| formula | case | theory | ²⁷Al C_Q [MHz] | asymmetry parameter η | N↑ − N↓ in the atom's Voronoi cell [electrons] | PAW-sphere s spin population of the atom [electrons] | atomic p spin population ρ_p (PAW sphere) [electrons] | d contribution to the site's PAW-sphere spin magnetisation [electrons] |
|---|---|---|---|---|---|---|---|---|
| AlN | nearest-neighbor V_N–V_Al pair, charge -1, spin 1/2, about Cs symmetry, nucleus: Al with 4 N at 1.85 to 1.91 Å, 3.03 Å from the atom with the most spin, mean of 2 alike | HSE | -3.40 | 0.75 | 0.005 | 0.001 | 0.002 | 0.001 |